HSE06-D3(BJ)//r2SCAN+rVV10 run on OH-terminated Si(111) (one OH per top-layer Si), etch step (*Si)3Si(OH) + HCl(g) → (*Si)2SiCl(OH) + *SiH (HCl breaking the Si-Si back bond), 1.15 nm² surface cell (remark: its k-points omit Γ, so the gap may be too wide) finished: calculated energy gap Eg of the thin slab with its surface states prior to the reaction = 1.74 eV, HOMO level of the slab before the etch step (E_vac = 0) = -4.91 eV, E_LUMO − E_vac of the slab before reaction = -3.17 eV, calculated thin-slab band gap including surface states with the products adsorbed = 1.80 eV